Computed values

hexagonal Nb-V-Fe compound Nb2VFe3 (P63/mmc) was studied in r2SCAN, where its partial DOS of Nb 4d states at E_F per eV and Nb atom equals 0.55, its partial DOS of V 3d states at E_F per eV and V atom equals 0.54 and its partial DOS of Fe 3d states at E_F per eV and Fe atom equals 0.38.

tetragonal La-Zn-Ga compound LaZn4Ga3 (P4/mmm) was studied in r2SCAN, where its partial DOS of La 5d states at E_F per eV and La atom equals 0.46, its partial DOS of La 4f states at E_F per eV and La atom equals 0.089, its partial DOS of Zn 3d states at E_F per eV and Zn atom equals 0.010, its partial DOS of Ga 4s states at E_F per eV and Ga atom equals 0.030 and its partial DOS of Ga 4p states at E_F per eV and Ga atom equals 0.31.

Within r2SCAN, triclinic Re-Al compound Re4Al11 (P-1) is found to have a partial DOS of Re 5d states at E_F per eV and Re atom of 0.62 and a partial DOS of Al 3p states at E_F per eV and Al atom of 0.11.

Within r2SCAN, AuZn2 (Cmcm) is found to have a partial DOS of Au 5d states at E_F per eV and Au atom of 0.058 and a partial DOS of Zn 3d states at E_F per eV and Zn atom of 0.005.

tetragonal silver magnesium indium selenide (Ag2MgInSe4) (I-4) was studied in r2SCAN+rVV10, where its partial DOS of Ag 4d states at E_F per eV and Ag atom equals 0.70, its partial DOS of In 5s states at E_F per eV and In atom equals 0.010, its partial DOS of In 5p states at E_F per eV and In atom equals 0.057 and its partial DOS of Se 4p states at E_F per eV and Se atom equals 1.15.

Within r2SCAN, hexagonal Er-Zn-Al compound ErZnAl (P63/mmc) is found to have a partial DOS of Er 5d states at E_F per eV and Er atom of 1.20, a partial DOS of Zn 3d states at E_F per eV and Zn atom of 0.027 and a partial DOS of Al 3p states at E_F per eV and Al atom of 0.42.

Within r2SCAN, Co4PtGa5 (P4/mmm) is found to have a partial DOS of Co 3d states at E_F per eV and Co atom of 0.47, a partial DOS of Pt 5d states at E_F per eV and Pt atom of 0.38, a partial DOS of Ga 4s states at E_F per eV and Ga atom of 0.020 and a partial DOS of Ga 4p states at E_F per eV and Ga atom of 0.14.

Within r2SCAN, Sr2Cu2Ga3 (C2/m) is found to have a partial DOS of Sr 4d states at E_F per eV and Sr atom of 0.45, a partial DOS of Cu 3d states at E_F per eV and Cu atom of 0.11, a partial DOS of Ga 4s states at E_F per eV and Ga atom of 0.042 and a partial DOS of Ga 4p states at E_F per eV and Ga atom of 0.37.

Within r2SCAN, CoPt5Cu4 (P4/mmm) is found to have a partial DOS of Co 3d states at E_F per eV and Co atom of 1.25, a partial DOS of Pt 5d states at E_F per eV and Pt atom of 0.56 and a partial DOS of Cu 3d states at E_F per eV and Cu atom of 0.32.

Within r2SCAN, Ru2O5 (C2/c) is found to have a partial DOS of Ru 4d states at E_F per eV and Ru atom of 0.087 and a partial DOS of O 2p states at E_F per eV and O atom of 0.038.

orthorhombic cesium mercury telluride (CsHgTe2) (Cccm) was studied in r2SCAN+rVV10, where its partial DOS of Hg 5d states at E_F per eV and Hg atom equals 0.018, its partial DOS of Te 5s states at E_F per eV and Te atom equals 0.017 and its partial DOS of Te 5p states at E_F per eV and Te atom equals 0.48.

Within r2SCAN, tetragonal Y-Rh-Cu-Ga compound Y2Rh3CuGa4 (P-4m2) is found to have a partial DOS of Y 4d states at E_F per eV and Y atom of 0.75, a partial DOS of Rh 4d states at E_F per eV and Rh atom of 0.59, a partial DOS of Cu 3d states at E_F per eV and Cu atom of 0.18, a partial DOS of Ga 4s states at E_F per eV and Ga atom of 0.061 and a partial DOS of Ga 4p states at E_F per eV and Ga atom of 0.46.

Within r2SCAN, hexagonal La-Ni-Rh compound LaNiRh (P-6m2) is found to have a partial DOS of La 5d states at E_F per eV and La atom of 0.081, a partial DOS of La 4f states at E_F per eV and La atom of 0.023, a partial DOS of Ni 3d states at E_F per eV and Ni atom of 0.15 and a partial DOS of Rh 4d states at E_F per eV and Rh atom of 0.18.

rhombohedral Sc-Mg-Au compound Sc2Mg2Au3 (R-3m) was studied in r2SCAN, where its partial DOS of Sc 3d states at E_F per eV and Sc atom equals 1.08 and its partial DOS of Au 5d states at E_F per eV and Au atom equals 0.057.

orthorhombic Hf-Au-Al compound Hf2Au2Al (Cmmm) was studied in r2SCAN, where its partial DOS of Hf 5d states at E_F per eV and Hf atom equals 1.01, its partial DOS of Au 5d states at E_F per eV and Au atom equals 0.097 and its partial DOS of Al 3p states at E_F per eV and Al atom equals 0.23.

rhombohedral Sr-Ni-Ir-Zn compound SrNiIrZn (R3m) was studied in r2SCAN, where its partial DOS of Sr 4d states at E_F per eV and Sr atom equals 0.22, its partial DOS of Ni 3d states at E_F per eV and Ni atom equals 0.79, its partial DOS of Ir 5d states at E_F per eV and Ir atom equals 0.63 and its partial DOS of Zn 3d states at E_F per eV and Zn atom equals 0.017.

Within r2SCAN, monoclinic Y2Cr2Ge2C (C2/m) is found to have a partial DOS of Y 4d states at E_F per eV and Y atom of 0.37, a partial DOS of Cr 3d states at E_F per eV and Cr atom of 0.46, a partial DOS of Ge 4s states at E_F per eV and Ge atom of 0.013, a partial DOS of Ge 4p states at E_F per eV and Ge atom of 0.12 and a partial DOS of C 2p states at E_F per eV and C atom of 0.046.

Within r2SCAN, Cu3Au5 (P4/mmm) is found to have a partial DOS of Cu 3d states at E_F per eV and Cu atom of 0.098 and a partial DOS of Au 5d states at E_F per eV and Au atom of 0.093.

tetragonal titanium ruthenium boride (Ti2RuB2) (P4/mbm) was studied in r2SCAN, where its partial DOS of Ti 3d states at E_F per eV and Ti atom equals 0.27, its partial DOS of Ru 4d states at E_F per eV and Ru atom equals 0.15 and its partial DOS of B 2p states at E_F per eV and B atom equals 0.050.

Ca2TaIr3 (P63/mmc) was studied in r2SCAN, where its partial DOS of Ca 3d states at E_F per eV and Ca atom equals 0.21, its partial DOS of Ta 5d states at E_F per eV and Ta atom equals 0.81 and its partial DOS of Ir 5d states at E_F per eV and Ir atom equals 0.39.

Within r2SCAN, tetragonal palladium germanide (Pd3Ge) (I4/mcm) is found to have a partial DOS of Pd 4d states at E_F per eV and Pd atom of 0.12, a partial DOS of Ge 4s states at E_F per eV and Ge atom of 0.052 and a partial DOS of Ge 4p states at E_F per eV and Ge atom of 0.096.

monoclinic Ba6HgTe3I2 (C2/m) was studied in r2SCAN+rVV10, where its partial DOS of Ba 5d states at E_F per eV and Ba atom equals 0.63, its partial DOS of Hg 5d states at E_F per eV and Hg atom equals 0.015, its partial DOS of Te 5s states at E_F per eV and Te atom equals 0.003, its partial DOS of Te 5p states at E_F per eV and Te atom equals 0.025 and its partial DOS of I 5p states at E_F per eV and I atom equals 0.020.

Within r2SCAN, orthorhombic ytterbium nickel carbide (Yb4Ni13C4) (Cmmm) is found to have a partial DOS of Yb 5d states at E_F per eV and Yb atom of 0.26, a partial DOS of Yb 4f states at E_F per eV and Yb atom of 3.88, a partial DOS of Ni 3d states at E_F per eV and Ni atom of 0.58 and a partial DOS of C 2p states at E_F per eV and C atom of 0.21.

tetragonal Sc-Pt-Au compound Sc2Pt9Au (P4/mmm) was studied in r2SCAN, where its partial DOS of Sc 3d states at E_F per eV and Sc atom equals 0.24, its partial DOS of Pt 5d states at E_F per eV and Pt atom equals 0.94 and its partial DOS of Au 5d states at E_F per eV and Au atom equals 0.30.